DFT results

[rev-vdW-DF2//r2SCAN+rVV10] amorphous SiO2 bearing 4.1 OH per nm², with adsorbed BH3, coverage 0.69 per nm², reacted: split into BH2 (on O) and H (on Si), 1 B-H bond opened (remark: the same calculation in r2SCAN+rVV10 missed its lab check; one small patch, and a learned potential made the glass; counts from the monomer, though the vapour can be largely dimers; the surface is metastable, as it has a lower form; other products may be lower): reactive adsorption energy from the gas (negative if exothermic) = -1.40 eV
[RPBE-D3//r2SCAN+rVV10] clean p(2×2) Si(100) with tilted (buckled) surface dimers and adsorbed SF4, coverage 0.85 per nm², reacted: split into SF (on Si) and 3 × F (on Si), 3 S-F bonds opened (remark: the same calculation in r2SCAN+rVV10 missed its lab check; other products may be lower): reactive adsorption energy from the gas (negative if exothermic) = -7.97 eV